The (100) face of Ag₃Au₂Pd₂ [C2/m] (film thickness 8.8 Å) was studied in HISS, where its computed energy band gap equals 0.00 eV.
Ca4GeTe5 [I4] was studied in HSE, where its computed energy band gap equals 2.47 eV.
Within HISS, the (010) face of Cu₃In₂Pd₄ [C2/m] (film thickness 4.0 Å) is found to have a computed energy band gap of 0.00 eV.
Ag₂Al₂Ca [P4/nmm] was studied in HSE, where its computed energy band gap equals 0.00 eV.
The (101̄0) face of Ga₃Pt₂Sc₃ [P6̄2m] (film thickness 6.1 Å) was studied in mTASK, where its computed energy band gap equals 0.00 eV.
Within HSE, BeS₅Zn₄ [R3m] is found to have a computed energy band gap of 3.63 eV.
The (010) face of BrLiO₂Po [P2₁/m] (film thickness 8.2 Å) was studied in HSEsol, where its computed energy band gap equals 3.75 eV.
Mo₃ReS₉TeW [Cm] was studied in r²SCAN+D3(BJ), where its computed energy band gap equals 0.00 eV.
Within HSE12s, the (110) face of AlCu₂Pt [F4̄3m] (film thickness 8.4 Å) is found to have a computed energy band gap of 0.00 eV.
The (11-20) surface of YInSe2 [R3m] (6.1 Å film) was studied in HISS, where its computed energy band gap equals 2.18 eV.
A (11-20) film of Mg2Pd3Sb (about 9 Å thick (on the ordered crystal's own axes), with Ca for the outermost Mg) was studied in HSE, where its computed energy band gap equals 0.00 eV.
Within HSE06@PBE, ordered BaSe₁.₅S₀.₅ [P1] is found to have a computed energy band gap of 1.41 eV.
Within DFT-LDA, BaSi₂Zn₂ [I4/mmm] is found to have a computed energy band gap of 0.00 eV.
Within HISS, the (110) face of AlFe₂ [I4₁/amd] (film thickness 5.0 Å) is found to have a computed energy band gap of 0.00 eV.
MgAu6Zn5 [Immm] was studied in r²SCAN+SOC, where its computed energy band gap equals 0.00 eV.
Within HSE, the (010) surface of Na5Cl4Br [C2/m] (8.0 Å film) is found to have a computed energy band gap of 5.28 eV.
The (010) face of ordered GaAs₀.₅Sb₀.₅ [Pmn2₁] (film thickness 16.7 Å) was studied in HISS, where its computed energy band gap equals 1.19 eV. Experiment gives bulk GaAs0.5Sb0.5 (alloy, F-43m) a band gap of 0.81 eV.
Within HISS, BaCl₄Pd [Pbcn] is found to have a computed energy band gap of 4.02 eV.
Within HISS, the (100) face of MoPt₄ [I4/m] (film thickness 15.5 Å) is found to have a computed energy band gap of 0.00 eV.
Within HISS, AlTi₅Zn₄ [P4/mmm] is found to have a computed energy band gap of 0.00 eV.
Within HSE, the (010) face of GeNiP₃ [Cc] (film thickness 21.1 Å) is found to have a computed energy band gap of 0.00 eV.
A (001) film of Fe2PdNi6 (about 7 Å thick (on the ordered crystal's own axes)) was studied in SOGGA, where its computed energy band gap equals 0.00 eV.
AsSe₂ [C2/m] was studied in HISS+SOC, where its computed energy band gap equals 1.33 eV.
Within HSE, an isolated sheet of AlCl₆Co [C2] (thickness of 3 layers) is found to have a computed energy band gap of 3.53 eV.
Within HISS, BRh₆Ti₂ [Fm3̄m] is found to have a computed energy band gap of 0.00 eV.
The (100) face of Br₂Cl₄Cs₂Te [I4/mmm] (film thickness 11.3 Å) was studied in HSE, where its computed energy band gap equals 3.24 eV.
The (100) face of CdCsF₅K₂ [Immm] (film thickness 8.7 Å) was studied in HSEsol, where its computed energy band gap equals 6.01 eV.
Within HISS, the (010) face of SiW₂ [Fddd] (film thickness 8.4 Å) is found to have a computed energy band gap of 0.00 eV.
Within HSE, the (112̄0) face of AgAu₂SrZn₂ [P3̄m1] (film thickness 6.7 Å) is found to have a computed energy band gap of 0.00 eV.
A (001)-cut slab of Ga₂Ni₂Sr (ca. 9 Å thick, in the ordered crystal's own setting) was studied in HSE, where its computed energy band gap equals 0.00 eV.
Within HSE, Br₄CaRb₂ [C2/m] is found to have a computed energy band gap of 5.33 eV.
The (110) face of NNb [I4₁md] (film thickness 6.1 Å) was studied in HSE, where its computed energy band gap equals 0.65 eV. Experimentally, bulk NNb (δ, cubic, Fm-3m) has a band gap of 0 eV (a metal, no gap).